Calculated properties

amorphous indium gallium zinc oxide with an atomic ratio of In:Ga:Zn = 1:1:2, O atom (bonded to 3 In and 1 Zn; 3.81 Å from the defect) at an O vacancy holding one H (charge +1; as H on metal; the missing O was bonded to 1 In, 1 Ga and 1 Zn; nearest metals Ga at 1.6 Å, In at 2.1 Å, Zn at 2.4 Å, Zn at 3.2 Å and Zn at 3.3 Å) by r²SCAN (remark: not checked against measurements; a learned potential made the glass; without the cell's charged background, about 0.2 eV higher per unit of positive charge; with the core hole its sign may differ) => initial-state contribution to the O 1s binding energy shift from the average over O atoms in the defect-free film -0.02 eV, initial-state O 1s core-level binding energy shift relative to the same atom in the defect-free structure 0.18 eV